At the DFT (r2SCAN) level, tetragonal BaO$_{2}$ (applied [001]–[110] shear of +3%) shows a strain energy per atom of 1.496 meV/atom and a shear stress of 0.934 GPa. At the r2SCAN+rVV10 level, GeIn$_{2}$PbTe$_{2}$ (#8) (under biaxial strain of +2% in the (001) plane) shows a strain energy per atom of 6.217 meV/atom and an average in-plane stress (tensile positive) of 1.406 GPa. According to PBEsol+D3(BJ), AgAlSe$_{2}$ (#156) (ε_[1-100] = +1.5%, uniaxial) has a strain energy per atom of 1.169 meV/atom and a uniaxial stress (tension positive) of 1.258 GPa. According to DFT-LDA, CaGe$_{4}$O$_{9}$ (#5) (under biaxial strain of -1% in the (010) plane) has a strain energy per atom of 1.735 meV/atom and an average in-plane stress (tensile positive) of -2.419 GPa. At the HISS level, rhombohedral TaNbCuAl3 (R3m) (under uniaxial strain of -2% in the [1-100] direction) shows a strain energy per atom of 6.339 meV/atom and a uniaxial stress (tension positive) of -6.939 GPa. At the WC level, GaNbO$_{4}$ (#82) (ε = +2% along [110], all other strain components zero) (remark: doubtful: the cell's symmetry or starting geometry may have kept it from a lower structure) shows a strain energy per atom of 13.43 meV/atom and a uniaxial stress (tension positive) of -3.719 GPa. At the DFT (r2SCAN) level, AgTaCl6 (R-3) (-0.75% biaxial strain in the (0001) plane) shows a strain energy per atom of 0.290 meV/atom and an average in-plane stress (tensile positive) of -0.254 GPa. At the DFT (PBEsol) level, Sc2O2S (P-3m1) (-3% uniaxial strain along [0001]) shows a strain energy per atom of 7.580 meV/atom and a uniaxial stress (tension positive) of -5.908 GPa. According to CHGNet 0.3.0 (machine-learned potential), ordered HgS$_{0.5}$Te$_{0.5}$ (#115) (under biaxial strain of +2% in the (001) plane) has a strain energy per atom of 1.034 meV/atom and an average in-plane stress (tensile positive) of 0.289 GPa. According to DFT (r2SCAN), As$_{2}$GaIn$_{5}$Sb$_{4}$ (#5) (+4.5% equibiaxial strain in (001), other strain components zero) has a strain energy per atom of 41.38 meV/atom and an average in-plane stress (tensile positive) of 4.186 GPa. According to DFT (PBEsol), Rb2SeCl4IBr (I4mm) (+2.4% biaxial strain in the (110) plane, other dimensions held) has a strain energy per atom of 2.868 meV/atom and an average in-plane stress (tensile positive) of 0.578 GPa. According to rVV10, S$_{5}$SeSn$_{3}$ (#156) (+1.5% equibiaxial strain in (0001), other strain components zero) has a strain energy per atom of 4.667 meV/atom and an average in-plane stress (tensile positive) of 1.995 GPa. At the BEEF-vdW level, Al$_{3}$As$_{2}$In$_{4}$Sb$_{5}$ (#160) (ε_[0001] = +3%, uniaxial) shows a strain energy per atom of 6.623 meV/atom and a uniaxial stress (tension positive) of 2.180 GPa. According to DFT-LDA, zinc-blende BeSe (#216) (+1.6% equibiaxial strain in (110), other strain components zero) has a strain energy per atom of 5.023 meV/atom and an average in-plane stress (tensile positive) of 3.153 GPa. According to rev-vdW-DF2, AsBGaN (#187) (under biaxial strain of -2% in the (0001) plane) has a strain energy per atom of 21.76 meV/atom and an average in-plane stress (tensile positive) of -11.19 GPa. At the PET-OMat-S (machine-learned potential) level, L12 Rh$_{3}$Ta (applied [110]–[001] shear of +4.5%) shows a strain energy per atom of 17.67 meV/atom and a shear stress of 8.519 GPa. At the DFT (r2SCAN) level, wurtzite CdS (P63mc) (+3% uniaxial strain along [0001], other dimensions held) shows a strain energy per atom of 5.858 meV/atom and a uniaxial stress (tension positive) of 2.744 GPa. At the DFT-LDA level, Li$_{2}$O (#225) (under biaxial strain of +0.8% in the (110) plane) shows a strain energy per atom of 0.618 meV/atom and an average in-plane stress (tensile positive) of 1.581 GPa. According to DFT (r2SCAN), Br$_{4}$K$_{2}$RbTl (#10) (under biaxial strain of +1.2% in the (001) plane) has a strain energy per atom of 0.617 meV/atom and an average in-plane stress (tensile positive) of 0.217 GPa. At the DFT (r2SCAN) level, Al$_{5}$AsP$_{2}$Sb$_{2}$ (#160) (-3% equibiaxial strain in (0001), other strain components zero) shows a strain energy per atom of 25.06 meV/atom and an average in-plane stress (tensile positive) of -5.850 GPa. According to DFT (PBEsol), ordered Cd$_{0.6}$Zn$_{0.4}$Te (#160) (ε_[11-20] = +1.5%, uniaxial) has a strain energy per atom of 1.003 meV/atom and a uniaxial stress (tension positive) of 0.675 GPa. At the SevenNet-0 (machine-learned potential) level, orthorhombic MgCuO2 (Cmme) (under uniaxial strain of -1.5% in the [010] direction) shows a strain energy per atom of 1.310 meV/atom and a uniaxial stress (tension positive) of -2.956 GPa. According to bond-order (force field), hexagonal TeZn (#186) (ε_[0001] = +4.5%, uniaxial) has a strain energy per atom of 11.30 meV/atom and a uniaxial stress (tension positive) of 2.825 GPa. According to DFT (r2SCAN), CaO$_{2}$ (#71) (under biaxial strain of -1.5% in the (100) plane) has a strain energy per atom of 3.229 meV/atom and an average in-plane stress (tensile positive) of -2.675 GPa. At the rVV10 level, PtS$_{2}$Se$_{2}$Sn (#164) (under biaxial strain of -2% in the (0001) plane) shows a strain energy per atom of 7.231 meV/atom and an average in-plane stress (tensile positive) of -2.526 GPa. At the PET-OMAD-S (machine-learned potential) level, L11 PtCu (R-3m) (+3% biaxial strain in the (11-20) plane) shows a strain energy per atom of 25.50 meV/atom and an average in-plane stress (tensile positive) of 9.905 GPa. According to DFT (PBEsol), BiO$_{8}$SbV$_{2}$ (#3) (under biaxial strain of +3% in the (100) plane) has a strain energy per atom of 4.357 meV/atom and an average in-plane stress (tensile positive) of 1.311 GPa. According to DFT (PBEsol), 8H-CSi (ε_[1-100] = -3%, uniaxial) has a strain energy per atom of 13.73 meV/atom and a uniaxial stress (tension positive) of -14.21 GPa. According to WC, AlN (F-43m) (-1.5% biaxial strain in the (001) plane) has a strain energy per atom of 4.514 meV/atom and an average in-plane stress (tensile positive) of -4.367 GPa. According to DFT (r2SCAN), Al$_{3}$AsSb$_{2}$ (#119) (ε = +3% along [001], all other strain components zero) has a strain energy per atom of 7.026 meV/atom and a uniaxial stress (tension positive) of 2.734 GPa. At the DFT (PBEsol) level, rhombohedral perovskite GaLaO$_{3}$ (ε_[1-100] = +1.2%, uniaxial) shows a strain energy per atom of 1.139 meV/atom and a uniaxial stress (tension positive) of 2.633 GPa. According to DFT (r2SCAN), ordered Mg$_{0.2}$Cd$_{0.8}$O (#87) (under biaxial strain of -2% in the (100) plane) (remark: doubtful: two programs disagree under PBEsol) has a strain energy per atom of 7.356 meV/atom.